Computed values

* gaseous Ba(OH)⁻, singlet, anion of: hydroxobarium: ωB97X-D3(BJ) Ba–O interatomic distance 2.252 Å
* gaseous Ba(OH)2⁺, doublet, cation of: dihydroxobarium: ωB97X-D3(BJ) distance from central Ba to ligand O 2.314 Å, bond angle ∠(O–Ba–O) 57 deg